CaScCo4 (F-43m) by r²SCAN -> colour CIELAB (L*) 83, colour CIELAB (a*) 1, colour CIELAB (b*) 5, colour CIELAB (C*) 5
CePdIn<sub>2</sub> (Cmcm) by r²SCAN -> states at the Fermi level 0.68 per eV per atom
RhNpRuO<sub>6</sub> (P-31c) by r²SCAN -> formation energy -1.89 eV per atom
Pt2TeSe (R3m) by r2SCAN+rVV10 -> reflectance (450 nm) 58 %, reflectance (550 nm) 61 %, reflectance (633 nm) 54 %, reflectance (650 nm) 52 %
BaZn(SeO3)2 (P21/c) by r2SCAN shifted to the HSE06 gap -> refractive index at 589 nm (along b) 1.81, refractive index at 589 nm (at 10° from c) 1.83, refractive index at 589 nm (at 23° from a) 1.86
B2 LiHg by r²SCAN -> states at the Fermi level 0.29 per eV per atom
Mn<sub>4</sub>Nb<sub>2</sub>O<sub>9</sub> (Cc) by HSE -> sizes of the largest moments within atomic spheres (Mn) 4.19 μB; vs observed: Mn4Nb2O9 (P-3c1): ordered moment = 5 μB (for Mn, approximate, neutron diffraction)
Ag2ScGaSe4 (I-4) by HSE -> computed band gap 2.46 eV
mattagamite (cobalt ditelluride) by r²SCAN -> reflectance (450 nm) 44 %, reflectance (550 nm) 44 %, reflectance (633 nm) 47 %, reflectance (650 nm) 46 %
Ag<sub>2</sub>NpSe<sub>3</sub> (P31m) by r2SCAN+rVV10 -> electron density of states mass 14 m_e, effective density of conduction states at 300 K 1.3e+21 per cm³, distance to the next conduction band of its spin 0.03 eV, hole mass 4.1 m_e, hole density of states mass 7.3 m_e, effective density of valence states at 300 K 4.9e+20 per cm³
PbV(PO<sub>4</sub>)<sub>2</sub> (C2/m) by r2SCAN+U -> sizes of spin moments (with spin-orbit coupling, V) 0.80 μB
C<sub>10</sub>H<sub>14</sub>B<sub>2</sub>Cl<sub>4</sub>N<sub>2</sub>O<sub>4</sub>Pd (P-1) by r2SCAN+rVV10 -> quadrupole coupling size (B) 2.91 MHz, highest NQR line (B) 1.46 MHz
Y<sub>4</sub>IrPd<sub>3</sub> (P4/mmm) by r²SCAN -> electrons per atom (filled shells, Y 4d) 2.0, band centre from the Fermi level (filled shells, Y 4d) -2.61 eV, electrons per atom (filled shells, Ir 5d) 8.0, band centre from the Fermi level (filled shells, Ir 5d) -2.57 eV, electrons per atom (filled shells, Pd 4d) 9.3, band centre from the Fermi level (filled shells, Pd 4d) -3.45 eV
NbSeSBr2 (P-1) by r2SCAN+rVV10 -> mean Bader basin volume (Nb) 12.8 Å³, mean Bader basin volume (Se) 27.3 Å³, mean Bader basin volume (S) 23.3 Å³, mean Bader basin volume (Br) 31.6 Å³
TlPbYCl<sub>6</sub> (P-31c) by r2SCAN+rVV10 -> electron mass (in the ab plane) 1.6 m_e, electron mass (along c) 3.9 m_e
K<sub>2</sub>Si<sub>2</sub>O<sub>5</sub> (dipotassium disilicate) (Cc) by r²SCAN -> bulk over shear modulus 1.35, longitudinal sound speed 5.63 km/s, transverse sound speed 3.44 km/s, mean sound speed 3.79 km/s, Debye temperature 455 K, minimum lattice thermal conductivity 1.1 W/(m K)